First-principles data

Formula, Symmetry, Theory, Atomic volume at 300 K with phonon contributions (PBEsol) [Å³ per atom]
half-Heusler GePtTi, F-43m, "PBEsol, at 300 K with vibrations", 17.42
Cs2F6IrNa, Fm-3m, "PBEsol, at 300 K with vibrations", 17.11